We ran r²SCAN on an O atom (bonded to 4 In; 3.97 Å from the defect) at an O vacancy (charge +2; the missing O was bonded to 4 In; nearest metals In at 2.2 Å, In at 2.2 Å, In at 2.4 Å, In at 2.4 Å and In at 3.0 Å) in amorphous In-Zn oxide (In:Zn = 5:1) (remark: such values missed their lab check; a learned potential made the glass; the sign means little, as η is near 1) and found that its quadrupole coupling C_Q of ¹⁷O is 1.93 MHz and its field-gradient asymmetry η is 0.99.
When Nb on the Zr site (Nb_Zr) in m-zirconium(IV) oxide (total magnetic moment 1 μB for q = 0 and 2 μB for q = -1) is calculated with DD-r2SCAN (remark: the host also self-traps holes; such values missed their lab check), the emission width at 0 K (hole capture at charge -1) is 0.56 eV.
When the band of the umbrella of GeH3 bonded to Ge (2 modes per cell) at the reacting site after the step Ge2H6(g) → GeH3* + GeH3* (at two bonded surface atoms (bare Ge and bare Ge)) on (110)-oriented silicon with hydrogen surface termination outside the reaction site (computational cell 1.3 nm² in area) is calculated with r2SCAN+rVV10 (remark: the product may have lower forms), the harmonic wavenumber of the band's lowest mode is 766 cm-1, the harmonic wavenumber of the band's highest mode is 788 cm-1, the harmonic wavenumber (as seen by a field normal to the surface) is 788 cm-1 and the harmonic wavenumber (as seen by a field parallel to the surface) is 766 cm-1.
We ran ωB97M-V/SMD//B3LYP-D4 on the second transition state for Si–O bond cleavage in SiF3-OSi(OH)3 (SiO2 cluster model) by H3PO4 in aqueous solution (6 further explicit waters, etchant at 1 mol/L, associative path; at this point: Si-O forms) and found that its Si-O Wiberg bond order (bond to the leaving group) is 0.67, its intrinsic atomic orbital charge on the central Si is 2.00 e, its intrinsic atomic orbital charge on the leaving O is -1.02 e and its Si-O Wiberg bond order (forming bond) is 0.06.
When N2O* → N2* + O* on Cp-precovered Rh(111) (1.9 Cp/nm²) (slab area 1.57 × 10⁻¹⁴ cm² per cell) is calculated with RPBE//rev-vdW-DF2 (remark: the reactant is unbound in this method, so this means little), the activation barrier from the adsorbed reactant is 0.09 eV.
We ran GGA-PBEsol on the band of the symmetric Ru-C stretch of CH3 bonded to three Ru (one mode per cell) at the reacting site after the step SiMe3* → SiMe2* + Me* (earlier: SiMe3(NMe2) dissociates at its bond to NMe2) on pristine Ru(0001) (computational cell 1.0 nm² in area) (remark: the product may have lower forms) and found that its mean length of the stretching bonds is 2.233 Å.
When an individual Nb atom on the (111) surface of Ag is calculated with r2SCAN+rVV10, the distance to the nearest Ag atom (at the easiest hop's saddle) is 2.73 Å, the height above the clean surface's outermost atom (at the easiest hop's saddle) is 2.11 Å, the Bader charge (at the easiest hop's saddle) is 0.55 e and the magnitude of its Hirshfeld spin moment (at the easiest hop's saddle) is 3.50 μB.
We ran HSE06 on r2SCAN+rVV10 geometries on a bilayer of ZrSSe (S-Zr-Se from the bottom) on HfSe2 in AbC AbC stacking (sites lettered from the bottom, anions in capitals, strained to a common lattice) (remark: not checked against measurements) and found that its valence band maximum relative to the vacuum above (at Γ) is -6.141 eV, its share of the valence band maximum on layer 1 from the bottom is 99 %, its share of the valence band maximum on layer 2 from the bottom is 1 %, its conduction band minimum relative to the vacuum above (at M) is -5.027 eV, its share of the conduction band minimum on layer 1 from the bottom is 9 % and its share of the conduction band minimum on layer 2 from the bottom is 91 %.
When the band of the Ga-O stretch of O bonded to Ga and Si (one mode per cell) at the reacting site before the step O-H* + O-SiH2(NHtBu)* → (O)2SiH2* + tBuNH2 (earlier: SiH2(NHtBu)2 binds at O-H and loses NHtBu as tBuNH2) on amorphous InGaZnO4 with 6.9 OH per nm² (1.2 nm² cell) is calculated with GGA-PBEsol (remark: such values missed their lab check in r2SCAN+rVV10; one small patch, and a learned potential made the glass), the harmonic wavenumber is 517 cm-1.
We ran r2SCAN+rVV10 on Zn_4 cluster on monolayer MoSe2 (before reaction with the surface) (remark: this method missed its lab check) and found that its energy of the heaped or upright form less the flat-lying form is -0.13 eV.
When a free-standing (110) film of 6 cation layers cut from rutile (P42/mnm) TiO2 (2×1 cell, bare, doped with 1 La for Ti and 1 F for O per 38 Å² cell, dopants in the outermost cation layer) is calculated with r2SCAN+rVV10 (remark: not checked against measurements), the mean change on doping in the bond vectors of cation layer 1 (counted from the face near the dopants) is 0.44 Å, the mean change on doping in the bond vectors of cation layer 2 (counted from the face near the dopants) is 0.06 Å, the mean change on doping in the bond vectors of cation layer 3 (counted from the face near the dopants) is 0.02 Å, the mean change on doping in the bond vectors of cation layer 4 (counted from the face near the dopants) is 0.01 Å, the mean change on doping in the bond vectors of cation layer 5 (counted from the face near the dopants) is 0.00 Å and the mean change on doping in the bond vectors of cation layer 6 (counted from the face near the dopants) is 0.00 Å.
When hydrogen interstitial defect in a-In-Hf-O, In/Hf = 5/1 is calculated with DD-PBE0 (remark: a learned potential made the glass; not checked against measurements; only 7 of 18 sites gave a value; in r2SCAN it would probably ionise first at some sites; a larger cell would probably lower r2SCAN's barrier at some sites), the standard deviation over sites of the lowest single-hop barrier (charge -1, from H on metal to a hydroxyl) is 0.28 eV.